{"compound": "BiSbSTe2", "system": "free-standing 2D crystal, two layers, turned 180°, Te over Te", "method": "HSE06 hybrid DFT", "remark": "doubtful", "computed min. direct gap [eV]": 0.949}
{"compound": "SbTaC2", "space_group": "P6_3mc, hexagonal", "method": "vdW-DF2", "remark": "doubtful: it includes the strain energy of another functional's geometry", "E_f [eV per atom]": 0.50}